First-principles data

r2SCAN+D4 predicts that S substituting for O in Na2TlPO4 (I-42m) (1 in 16) has a calculated width of the largest electronic gap close to E_F of 3.523 eV and a calculated HOMO-LUMO gap of 3.523 eV.
DD-r2SCANH predicts that Pb3Hf2TiO9 (P3m1) has a calculated width of the largest electronic gap close to E_F of 4.332 eV and a calculated HOMO-LUMO gap of 4.332 eV.
HSE predicts that GeSi5 (R32) has a V/N of 21 Å3/atom.
r²SCAN gives LaScPd2 (P4/mmm) a ΔH_f of -0.8 eV atom⁻¹.